Q: What does r2SCAN+U give for Mg₂Co₃O₈ (magnesium cobalt oxide) [P1̄]?
A: The mean on-site interatomic force constant (IFC) for Mg is 130 N/m, the mean on-site interatomic force constant (IFC) for Co is 565 N/m and the mean on-site interatomic force constant (IFC) for O is 257 N/m.

Task: estimate the r2SCAN result for BiPtTe [P213].
Answer: superconducting energy gap 0.051 meV, London penetration length 62 nm, SC coherence length (ξ) 1600 nm, electronic specific heat coefficient γ including electron-phonon enhancement 4.7 mJ/(K² mol of formula units), density of states at the Fermi level for both spins 0.46 per eV per atom and ωp 3.9 eV